crystal & space group & theory & result \\
\hline
In$_{2}$Zr$_{3}$HfC$_{2}$ & No. 156 & r²SCAN & interband imaginary permittivity ε″ at 3 eV 12; interband imaginary permittivity ε″ at 5 eV 9.4 \\
FeMg$_{15}$ & No. 187 & r²SCAN & shortest Mg–Fe distance 3.02 Å; minimum Mg–Mg interatomic distance 3.07 Å \\
RuTlCsBr$_{6}$ & No. 149 & r²SCAN+rVV10 & ab-plane effective electron mass 13 mₑ; electron effective mass m$_{e}$* along the c direction 3.5 mₑ \\
PdH$_{2}$S$_{4}$O$_{14}$ & No. 14 & r²SCAN+rVV10 & bulk elastic modulus 25 GPa \\
Ru$_{2}$Cs$_{2}$OF$_{10}$ & No. 13 & r²SCAN & shortest Ru–O distance 1.84 Å; shortest Ru–F distance 1.88 Å; shortest Cs–F distance 2.98 Å \\
AuNiCa & No. 74 & r²SCAN & principal EFG component V$_{zz}$ at the Ca site -0.13 ×10²¹ V/m²; asymmetry parameter η of the Ca EFG tensor 0.74; absolute value of the nuclear quadrupole coupling constant of calcium 0.131 MHz; highest pure quadrupole resonance frequency of calcium 0.026 MHz; principal EFG component V$_{zz}$ at the Ni site -2.40 ×10²¹ V/m²; asymmetry parameter η of the Ni EFG tensor 0.89 \\
ZnPd$_{12}$Ti$_{3}$ & No. 123 & r²SCAN & unscreened Drude plasma frequency ħω_p 3.03 eV; minimum Drude plasma frequency over polarization directions 2.19 eV; ħω of the lowest plasmon 9.08 eV; plasmonic figure of merit −ε′/ε″ at 633 nm 0.12; solar absorptance of an opaque sample 38 %; luminous transmittance of a 10 nm thick film 13 % \\
KTlPb2Br6 & R3 & r²SCAN+rVV10 shifted to the HSE06 gap & long-wavelength index of refraction 2.08; ε$_{∞}$ 4.31; refractive index n (λ = 589 nm) 2.19; double refraction at long wavelengths 0.041; birefringence at 589 nm 0.048; V$_{d}$ 12 \\
PtLa$_{5}$Ge$_{2}$ & No. 55 & r²SCAN & average volume per atom 29.8 Å³ per atom \\
Cu$_{6}$OF$_{11}$ & No. 1 & r²SCAN & spacing between the uppermost valence band and the next one of like spin 0.02 eV \\
LiTcO$_{4}$·3H$_{2}$O & No. 186 & r²SCAN+rVV10 shifted to the HSE06 gap & refractive index perpendicular to the c axis at 589 nm 1.89; refractive index at 589 nm for light polarized along c 1.85 \\
HfNp$_{3}$Rb$_{2}$O$_{12}$ & No. 166 & r²SCAN+U & average volume per atom 18.1 Å³ per atom \\
CuY$_{2}$N & No. 63 & r²SCAN & Y-4d N(E$_{F}$) per eV per Y atom 0.64; Cu-3d N(E$_{F}$) per eV per Cu atom 0.062; N-2p N(E$_{F}$) per eV per N atom 0.075 \\
Y$_{9}$C$_{4}$OI$_{8}$ & No. 59 & r²SCAN+rVV10 & density of states at the Fermi level with spin-orbit coupling 0.23 per eV per atom \\
SnCuRhTi & No. 216 & r²SCAN & shortest Rh–Sn distance 2.71 Å; shortest Ti–Cu distance 2.71 Å; shortest Ti–Rh distance 2.71 Å \\
MgGa3 & Pm-3m & r²SCAN & DOS at the Fermi level 0.30 per eV per atom \\
In$_{2}$Cu$_{9}$Zr & No. 166 & r²SCAN & resistivity–mean free path product along the worst axis 16.2 ×10⁻¹⁶ Ω m² \\
GaSc$_{6}$S$_{5}$ & No. 12 & r²SCAN & formation energy from the elements -1.87 eV/atom \\
WZnSrBaO$_{6}$ & No. 216 & r²SCAN & n(O 2p) per atom summed over filled states 5.1; centre of gravity of the occupied O 2p states with respect to the top of the valence band -2.17 eV \\
Rb2Na2CmO4 & C2/m & r²SCAN & electron band mass 5.60 mₑ \\
Zn$_{6}$Ag$_{5}$Sc & No. 71 & r²SCAN & interband imaginary permittivity ε″ at 0.5 eV 80; interband imaginary permittivity ε″ at 0.75 eV 64; interband imaginary permittivity ε″ at 1 eV 57; interband imaginary permittivity ε″ at 1.25 eV 53; interband imaginary permittivity ε″ at 1.5 eV 44; interband imaginary permittivity ε″ at 2 eV 21 \\
Hg$_{3}$GeO$_{2}$F$_{6}$ & No. 164 & r²SCAN+rVV10 & principal EFG component V$_{zz}$ at the Ge site 0.60 ×10²¹ V/m²; asymmetry parameter η of the Ge EFG tensor 0.00; absolute value of the nuclear quadrupole coupling constant of germanium 2.83 MHz; highest pure quadrupole resonance frequency of germanium 0.471 MHz; principal EFG component V$_{zz}$ at the O site -10.7 ×10²¹ V/m²; asymmetry parameter η of the O EFG tensor 0.00 \\
Sc$_{6}$AsS$_{4}$ & No. 63 & r²SCAN & optical absorption per unit volume of a small spherical particle in water between 400 and 700 nm 35 μm²/μm³; optical absorption per unit volume of a small spherical particle in water between 700 and 1350 nm 7.2 μm²/μm³ \\
SnMnZnO$_{4}$ & No. 91 & r²SCAN+U & principal EFG component V$_{zz}$ at the Zn site 1.92 ×10²¹ V/m²; asymmetry parameter η of the Zn EFG tensor 0.84; absolute value of the nuclear quadrupole coupling constant of zinc 5.65 MHz; highest pure quadrupole resonance frequency of zinc 1.53 MHz; principal EFG component V$_{zz}$ at the Mn site 1.73 ×10²¹ V/m²; asymmetry parameter η of the Mn EFG tensor 0.83 \\
U$_{2}$PaK$_{2}$Se$_{6}$ & No. 12 & r²SCAN+rVV10 & magnitude of m$_{s}$(Pa) with SOC 1.01 μB; magnitude of m$_{s}$(U) with SOC 2.45 μB; total spin magnetic moment with spin-orbit coupling 6.72 μB per formula unit \\
Hg$_{2}$BiLiS$_{4}$ & No. 121 & r²SCAN+rVV10 & shortest Li–S distance 2.41 Å; shortest Hg–S distance 2.56 Å; shortest Bi–S distance 2.70 Å \\
BaHCl3 & P21/c & r²SCAN+rVV10 & hole effective mass at 20° from the c axis 3.8 mₑ; hole effective mass m$_{h}$* at 20° from the (100) normal 6.9 mₑ; hole eff. mass (b direction) 11 mₑ \\
Os$_{3}$Th$_{7}$ & No. 186 & r²SCAN & resistivity–mean free path product along the worst axis 31.7 ×10⁻¹⁶ Ω m² \\
Na$_4$ScPa$_3$Se$_8$ (sodium scandium protactinium selenide) & R-3m & r²SCAN+rVV10 & E_above_hull 28 meV atom⁻¹; E$_{coh}$ per atom 4.76 eV/atom; density 6.10 g cm⁻³; E$_{form}$ (SOC) -1.573 eV/atom \\
C5H12N2O & P21/c & r²SCAN+rVV10 & principal EFG component V$_{zz}$ at the O site -12.3 ×10²¹ V/m²; asymmetry parameter η of the O EFG tensor 0.98; absolute value of the nuclear quadrupole coupling constant of oxygen 7.60 MHz; highest pure quadrupole resonance frequency of oxygen 2.02 MHz \\
AgCa$_{2}$SbO$_{6}$ & No. 11 & r²SCAN & electron effective mass along the b axis 0.78 mₑ; electron effective mass at 8° from [101] 0.98 mₑ; electron effective mass at 11° from [10$\bar{1}$] 15 mₑ \\
ScAgGe2 & P4/mmm & r²SCAN & G 23.9 GPa; elastic modulus 66.0 GPa; Poisson ratio 0.38; density 6.94 g cm⁻³; K 91.7 GPa; universal elastic anisotropy index 1.4 \\